Simulation summary

Calculations on the (001) surface of Hf2TiN3 [Immm] (9.4 Å film) with PBEsol yield a mean distance to the closest neighbouring atom of 2.129 Å, a vertical distance between the film's topmost and bottommost nuclei of 7.615 Å and a shortest nearest-neighbor distance of 2.058 Å.
Calculations on a two-dimensional (2D) nanosheet of Se8Ta3V [C2/m, monoclinic] (1L) with PBE+D3(BJ) yield a mean distance to the closest neighbouring atom of 2.541 Å, a thickness t measured between outermost atomic centres of 3.436 Å, an a of 3.427 Å and a b-axis length of 11.82 Å.
Calculations on CuMgO2 (0 0 1) [I4_1/amd, tetragonal] (4.5 Å slab) with LDA yield a mean distance to the closest neighbouring atom of 2.000 Å, a vertical distance between the film's topmost and bottommost nuclei of 2.438 Å and a shortest nearest-neighbor distance of 2.000 Å.
Calculations on CuPSiZr (1 0 0) [P4/nmm, tetragonal] (5.3 Å slab) with PBEsol yield a mean distance to the closest neighbouring atom of 2.430 Å, a vertical distance between the film's topmost and bottommost nuclei of 3.616 Å and a shortest nearest-neighbor distance of 2.273 Å.
Calculations on Al3Cu2 (0 1 0) [C2/m, monoclinic] (8.7 Å slab) with PBEsol yield a mean distance to the closest neighbouring atom of 2.509 Å, a vertical distance between the film's topmost and bottommost nuclei of 7.883 Å and a shortest nearest-neighbor distance of 2.489 Å.
With PBE+D3(BJ), we obtain for a two-dimensional (2D) nanosheet of S2SiSnTe2 [Pm, monoclinic] (N = 2 layers) a mean distance to the closest neighbouring atom of 2.512 Å, a thickness t measured between outermost atomic centres of 9.535 Å and an average interlayer distance d of 6.295 Å.
With PBE, we obtain for As5Ga2In3 (0 1 0) [Cm, monoclinic] (8.5 Å slab) a mean distance to the closest neighbouring atom of 2.552 Å, a vertical distance between the film's topmost and bottommost nuclei of 7.134 Å and a shortest nearest-neighbor distance of 2.460 Å.
With PBEsol, we obtain for a film with its surfaces parallel to the (0001) planes of Ga3Pt2 (approximately 10 Å thick, with Ge on the outermost Ga sites) a mean distance to the closest neighbouring atom of 2.575 Å, a thickness t measured between outermost atomic centres of 8.908 Å and a nearest-neighbor distance between a substituted site and the rest of the film of 2.634 Å.